[ωB97M-V/C-PCM//B3LYP-D4] aqueous cleavage of the Si-O bond of Si(OH)3-OSO2OH (a cluster model of SiO2 in sulfuric acid) by OH⁻ with N(CH3)4⁺, 3 further explicit waters, etchant at 1 mol/L, its parts already together, associative path (remark: this method missed its lab check; the change with temperature is unreliable; rough, as its top isn't a saddle): decadic logarithm of the Eyring–Polanyi rate per bond in s⁻¹ at 80 °C with the pre-formed etchant complex at 1 mol dm⁻³ = 3.8
[r²SCAN] Ga₂O₃ (amorphous), O atom (bonded to 3 Ga; 2.41 Å from the defect) at interstitial H (charge +1; as a hydroxyl; nearest metals Ga at 2.3 Å, Ga at 2.6 Å, Ga at 2.7 Å, Ga at 2.7 Å and Ga at 2.9 Å) (remark: not checked against measurements; a learned potential made the glass; without the cell's charged background, about 0.2 eV higher per unit of positive charge; with the core hole its sign may differ): initial-state O 1s binding energy relative to the average for oxygen in the defect-free film = -0.43 eV, O 1s BE shift (initial state only, same atom, defective minus pristine) = 0.20 eV
[r2SCAN+rVV10] a regular C-O bond near the interface of SiO2 on 4H-SiC(1-100), 0.4 Å into the amorphous SiO2 from interface 1, total charge 0, reaction: C-O + HF → C-F + H-O (remark: one path at one site in one model; may include a change elsewhere in the stack; not checked against measurements): energy barrier from the initial state to the transition state = 1.86 eV, backward barrier = 0.74 eV, reaction energy (negative = exothermic) = 1.12 eV
[DD-PBE0 on HSE06 geometries] 3C-CSi, substitutional copper on the silicon site, 3C polytype, charge +1, spin 1, about C3v symmetry, nucleus: Cu with 4 C at 2.00 to 2.03 Å, part of the defect and with the most spin (remark: transition-metal guests' couplings missed their lab check; much of the isotropic part may be the PAW potential's error; the orbital term is left out, and may be large): ⁶³Cu isotropic hyperfine constant = -120 MHz